Calculated properties

Q: What does r2SCAN give for C₂Ge₄PbSi₄Sn (space group Cm) (remark: doubtful: the cell and its end members may not have kept one structure)?
A: The energy of mixing from SnSi2CGe2 and PbSi2CGe2 in the Cm structure is 20.15 meV/atom.